Computed values

| Crystal | Space group | Theory | Reflectivity at 450 nm [%] | Reflectivity at 550 nm [%] | Reflectivity at 633 nm [%] | Reflectivity at 650 nm [%] |
|---|---|---|---|---|---|---|
| Bi3Te | Pmm2 | r2SCAN+rVV10 | 88 | 87 | 89 | 90 |
| CaNi₂Zn₂ | I4/mmm | r²SCAN | 53 | 60 | 64 | 65 |
| UZrRh₆ | P4/mmm | r²SCAN | 56 | 47 | 55 | 57 |
| Ti₃Nb₃Au₂ | R32 | r²SCAN | 64 | 65 | 69 | 69 |
| Zr2NiAl5 | Pbam | r²SCAN | 49 | 50 | 51 | 51 |
| SrPtAl₂ | Cmcm | r²SCAN | 40 | 50 | 58 | 59 |
| TaPd₅Al | P4/mmm | r²SCAN | 65 | 61 | 56 | 55 |
| HfRuIn₅ | P4/mmm | r²SCAN | 51 | 47 | 47 | 48 |
| BaIr₂Sb₂ | P2₁/m | r²SCAN | 37 | 47 | 52 | 53 |
| NiSiAsP2 | Cm | r²SCAN | 45 | 46 | 44 | 42 |
| ScNbRu₂ | P4/mmm | r²SCAN | 58 | 59 | 58 | 58 |
| YTiP | P4/nmm | r²SCAN | 39 | 42 | 44 | 44 |
| Ag₂RuO₄ | C2/m | r²SCAN | 27 | 40 | 39 | 39 |
| PdAu₂Bi₂ | C2/m | r²SCAN | 61 | 66 | 68 | 69 |
| VRu₆Ga₅ | Immm | r²SCAN | 53 | 51 | 51 | 51 |
| YRhSn2 | Cmcm | r²SCAN | 44 | 46 | 51 | 52 |
| Sr₂Ag₅Al₅ | Amm2 | r²SCAN | 58 | 61 | 59 | 59 |
| W₂Zn₉Ga₃ | P3̄m1 | r²SCAN | 46 | 41 | 39 | 39 |
| Au8Sb | I4/mmm | r²SCAN | 57 | 69 | 76 | 76 |
| Sc₁₁Ni₄Al₉ | Cmmm | r²SCAN | 53 | 53 | 55 | 56 |
| Au₆In₂Si | R3̄m | r²SCAN | 65 | 74 | 75 | 75 |
| CaGaSb | Cmcm | r2SCAN+rVV10 | 52 | 46 | 41 | 40 |
| YHf₂NiCu₂Al₃ | Amm2 | r²SCAN | 52 | 51 | 53 | 53 |
| Ti₃CuO | Cmcm | r²SCAN | 52 | 53 | 57 | 57 |